Computed values

Q: What does one-shot HSE06 on r²SCAN+rVV10 orbitals and geometries give for a substrate-free ZrO₂ film 8 cation layers thick, cut parallel to the (110) plane of the monoclinic P21/c crystal (with 4 H2O taken up on each face per 39 Å² cell) (remark: not checked against measurements; some molecules are loosely bound and turn easily; sensitive to the arrangement of H)?
A: The change in ionisation energy from the bare film (from the bulk band edge, mean of both faces) is 0.72 eV.

Q: What does one-shot HSE06 on r²SCAN+rVV10 orbitals and geometries give for a free-standing (101) slab of tetragonal (P42/nmc) Hf₀.₅Zr₀.₅O₂ with 5 cation layers (indexed on a 3.6 × 3.6 × 5.2 Å cell, Hf and Zr in alternate planes, with 1 HF taken up on each face per 45 Å² cell) (remark: not checked against measurements; sensitive to the arrangement of H)?
A: The change in ionisation energy from the bare film (from the bulk band edge, mean of both faces) is 0.22 eV.

Q: What does one-shot HSE06 on r²SCAN+rVV10 orbitals and geometries give for a free-standing HfO₂ slab (parent phase: polar orthorhombic Pca21, orientation: (011), cation layers: 6) (polar axis c, with 1 × (OH⁻ added on the positive face and H⁺ added on the negative face) per 37 Å² cell) (remark: not checked against measurements; sensitive to the arrangement of H)?
A: The change in ionisation energy from the bare film (from the bulk band edge, mean of both faces) is 0.18 eV.

Q: What does one-shot HSE06 on r²SCAN+rVV10 orbitals and geometries give for the 6-cation-layer free-standing (10-10) slab of hexagonal wurtzite GaN (P63mc) (2×1 cell, with 2 NH3 taken up on each face per 33 Å² cell) (remark: not checked against measurements; sensitive to the arrangement of H)?
A: The change in ionisation energy from the bare film (from the bulk band edge, mean of both faces) is -0.72 eV.

Task: estimate the one-shot HSE06 on r²SCAN+rVV10 orbitals and geometries result for an unsupported MgO(110) film (NaCl structure, Fm-3m, 10 cation layers) (2×2 cell, with 5 H2O taken up on each face per 50 Å² cell) (remark: not checked against measurements; some molecules are loosely bound and turn easily; sensitive to the arrangement of H).
Answer: change in ionisation energy from the bare film (from the bulk band edge, mean of both faces) 0.90 eV

Task: estimate the one-shot HSE06 on r²SCAN+rVV10 orbitals and geometries result for an unsupported 8-cation-layer slab model of the (110) surface of cubic fluorite CeO₂ (Fm-3m) (with 4 HF taken up on each face per 42 Å² cell) (remark: not checked against measurements; sensitive to the arrangement of H).
Answer: change in ionisation energy from the bare film (from the bulk band edge, mean of both faces) 2.15 eV

Q: What does one-shot HSE06 on r²SCAN+rVV10 orbitals and geometries give for a (100)-cut slab of θ-Al₂O₃ (C2/m) with 6 cationic layers and vacuum on both sides (indexed on a 11.8 × 2.9 × 5.6 Å cell, 2×1 cell, with 1 NH3 taken up on each face per 33 Å² cell) (remark: not checked against measurements; sensitive to the arrangement of H)?
A: The change in ionisation energy from the bare film (from the bulk band edge, mean of both faces) is -2.68 eV.

Task: estimate the one-shot HSE06 on r²SCAN+rVV10 orbitals and geometries result for a free-standing (10-10) film of 6 cation layers cut from wurtzite (P63mc) ZnO (2×1 cell, with 3 H2O taken up on each face per 34 Å² cell) (remark: not checked against measurements; some molecules are loosely bound and turn easily; sensitive to the arrangement of H).
Answer: change in ionisation energy from the bare film (from the bulk band edge, mean of both faces) -0.12 eV